Simulation summary

## hexagonal aluminum nitride (P6$_3$mc, #186), wurtzite, (10-10)[0001] shear, all other stress components relaxed
DFT-r2SCAN results
bond distance r_Al–N (bond with the largest elongation, shear strain 17.5%): 1.959 Å
bond distance r_Al–N (bond with the largest elongation, shear strain 21%): 1.982 Å
bond distance r_Al–N (bond with the largest elongation, shear strain 24.5%): 2.007 Å